Q: What does DFT (r2SCAN) give for orthorhombic Pt₃FeV₂ (Cmmm)?
A: The mean atomic volume is 14.2 Å3/atom.

Q: What does DFT (r2SCAN) give for orthorhombic K₄OF₂ (Pbam)?
A: The mean atomic volume is 20.6 Å3/atom.